Calculations on Fe_Pb in alpha-PbO2 (6.25% Fe) with PBEsol+DMFT yield a long-time d-shell moment in the paramagnet (maximum over sites) of 2.966 Bohr magnetons and an instantaneous d-shell moment (maximum over sites) of 3.213 Bohr magnetons.
With MACE-MPA-0+D3(BJ) (machine-learned potential), we obtain for InAl2Ga2Sb5 [Imm2] a ΔH_f of -0.1 eV per atom.
Calculations on a two-dimensional structure of ordered SnS0.5Se1.5 [P2/m, No. 10] (1 layer) with r2SCAN+D3(BJ) (remark: doubtful) yield an EA of 5.3 eV.
Calculations on SrCaGe2N2 [P21/m] with r2SCAN yield a ΔH_f of -0.7 eV per atom.
With r2SCAN+SOC, we obtain for a (010) slab of Sr4SbBr5 [C2/m, No. 12] (9.2 Å film) (remark: doubtful: it includes the strain energy of another functional's geometry) a surface energy per unit area of 0.4 J/m².
Calculations on BiAgF4 [P4/mmm, No. 123] with HSE06 yield a ΔH_f of -2.0 eV per atom.
Calculations on Hf2Ti3VN6 [Pm] with HSE06 yield an average DOS within approximately ±0.4 eV of the Fermi level of 0.251 states/eV per atom, a spin polarization near the Fermi level of -8.45 % and a maximum local spin moment of 2.005 Bohr magnetons.
With r2SCAN, we obtain for the (100) surface of IrAl3 [P42/mnm] (6.5 Å film) an average nearest-neighbour interatomic distance of 2.450 Å, a geometric slab thickness excluding atomic radii of 4.866 Å and a minimum distance between any two atoms of 2.379 Å.
With r2SCAN, we obtain for V_Mg⁰ in MgCsBr3 [P63/mmc, No. 194] (30-atom cell) an average displacement of first-nearest-neighbor atoms away from the defect site of 0.072 Å and a maximum atomic displacement in the host lattice of 0.168 Å.
With HSE06, we obtain for a neutral Al vacancy (next to 2 Al) in Y3CuAl3 [P-1] (28-atom cell) an average DOS within approximately ±0.4 eV of the Fermi level of 0.664 states/eV per atom.
With HSE06, we obtain for Sn3ZnPd4La4 [Pm, No. 6] an average DOS within approximately ±0.4 eV of the Fermi level of 0.443 states/eV per atom and a ΔE_mix vs. Pnma LaPdZn and Pnma LaPdSn of 4.983 meV per atom.
Calculations on Sr_i⁰ in RhSr3N3 [P63/m, No. 176] (28-atom cell) with PBEsol yield an average DOS within approximately ±0.4 eV of the Fermi level of 0.617 states/eV per atom.
With r2SCAN, we obtain for Cd2MgSTe2 [P3m1, No. 156] a ΔH_f of -0.8 eV per atom.
Calculations on the (111) surface of AuCu3-type UPb3 [Pm-3m] (10.9 Å film) with PBEsol+SOC (remark: not the ground state; doubtful) yield a magnetic moment of 0.5 μB/atom.
Calculations on a two-dimensional structure of ordered GeSe0.5Te0.5 [R3m, No. 160] (1 layer) with vdW-DF-cx (remark: doubtful) yield an ionisation energy of 4.0 eV.
Calculations on Pd_Mg⁰ in Ga8PdMg2 [P4/mmm, No. 123] (33-atom cell) with HSE06 yield an average DOS within approximately ±0.4 eV of the Fermi level of 0.307 states/eV per atom.
Calculations on In_Ta in cubic TaC (1 in 27) with r2SCAN+SOC yield a ΔE_sub of 4.8 eV.
With PBEsol, we obtain for Cu4NiRh [P4/mmm, No. 123] a lattice parameter along the a axis of 2.569 Å, a c-axis length of 10.53 Å, a theoretical density of 9.935 g cm⁻³, an average nearest-neighbour interatomic distance of 2.494 Å and an average distance d_avg from Rh to the 12 nearest atoms of 2.598 Å.
Calculations on Ga2Mo2C [P63/mmc, No. 194] with PBEsol yield an average DOS within approximately ±0.4 eV of the Fermi level of 0.416 states/eV per atom, a Voigt–Reuss–Hill shear modulus of 92.79 GPa, an isotropic Young's modulus in the Voigt–Reuss–Hill (VRH) scheme of 235.3 GPa, an elastic constant C11 of 273.9 GPa, an elastic constant C12 of 79.33 GPa and an elastic constant C13 of 118.2 GPa.
With LDA, we obtain for the (110) surface of AuBi [Fm-3m] (18.6 Å film) an average DOS within approximately ±0.2 eV of the Fermi level of 0.503 states/eV per atom.
Calculations on Hf substituting for Zr (site 2 of 2) in Sr2Zr3O8 [C2/m] (1 in 6) with MACE-MPA-0 (machine-learned potential) yield a ΔE_sub of -0.7 eV.
Calculations on the (100) surface of WRh [Pmma] (13.2 Å film) with rev-vdW-DF2 (remark: doubtful: it includes the strain energy of another functional's geometry) yield a surface energy per unit area of 2.8 J/m².
Calculations on Fe_Ni (site 4 of 5) in Ni7PtGe8 [Cm, No. 8] (1 in 14) with r2SCAN yield a lattice parameter along the a axis of 10.74 Å, a b-axis length of 6.910 Å, a c-axis length of 5.896 Å, an avg. dopant–NN distance (10 neighbors) of 2.567 Å and a change in average atomic volume of -0.287 %.
With TM, we obtain for Pt2Fe3 [I4/mmm, No. 139] an average DOS within approximately ±0.2 eV of the Fermi level of 0.792 states/eV per atom, a spin polarization near the Fermi level of -61.00 % and a maximum local spin moment of 3.087 Bohr magnetons.
Calculations on Li2SiS3 [Imm2, No. 44] with PBEsol yield a lattice parameter along the a axis of 3.575 Å, a b-axis length of 11.35 Å, a c-axis length of 5.673 Å, a theoretical density of 1.994 g cm⁻³, an average nearest-neighbour interatomic distance of 2.204 Å and an average distance d_avg from Si to the 4 nearest atoms of 2.167 Å. Measurements on Li2SiS3 (equilibrium orthorhombic, Cmc21) find a density of 1.97 g/cm³ (calculated from lattice parameters).
With r2SCAN, we obtain for Nb_W⁰ in ordered NbW0.5Mo1.5 [Cmmm, No. 65] (36-atom cell) an average displacement of first-nearest-neighbor atoms away from the defect site of 0.020 Å and a maximum atomic displacement in the host lattice of 0.023 Å.
Calculations on Hf5YN6 [C2/m, No. 12] with PBEsol (remark: without LO-TO splitting) yield a highest Γ-point phonon frequency of 554 cm⁻¹.
With r2SCAN, we obtain for ThSi2-type YSi2 [I41/amd] a lattice parameter along the a axis of 3.977 Å and a c-axis length of 14.55 Å. In the lab, it shows a = 4.04, c = 13.42 Å (alpha-ThSi2 type).
With HSE06, we obtain for a (10-10) slab of Cu2Nb [P63/mmc, No. 194] (12.5 Å film) (remark: doubtful: it includes the strain energy of another functional's geometry) a surface energy per unit area of 1.8 J/m².
Calculations on a (001) slab of ordered Sn0.25Ge0.75 [Cmcm, No. 63] (6.3 Å film, hydrogen-capped) with HSE06 yield a calculated band gap E_g of 1.7 eV.
Calculations on Sn_Al in Al4CoFe2 [I4/mmm, No. 139] (1 in 16) with optPBE-vdW (remark: doubtful: it includes the strain energy of another functional's geometry) yield a ΔE_sub of 1.2 eV.
Calculations on a (010) slab of HgAg2SiS3Te [Cm, No. 8] (11.9 Å film) with HSE06 yield a calculated band gap E_g of 1.9 eV.